Simulation summary

| crystal | system | functional | remark | initial-state In 1s core-level binding energy shift relative to the In average in the defect-free film [eV] | initial-state contribution to the In 1s binding energy shift, referenced to the same atom with no defect present [eV] |
|---|---|---|---|---|---|
| am-InGaZnO$_4$ | In atom (with a share of the trapped electrons; neighbours O at 2.10, 2.18 and 2.29 Å; nearest metal Ga at 2.64 Å; 1.36 Å from the defect) at an O vacancy (charge 0; the missing O was bonded to 1 In, 1 Ga and 1 Zn; nearest metals In at 1.4 Å, Ga at 1.6 Å, Zn at 2.3 Å, Zn at 2.8 Å and Zn at 3.0 Å) | DFT-r2SCAN | not checked against measurements; a learned potential made the glass; with the core hole its sign may differ | 0.64 | 0.57 |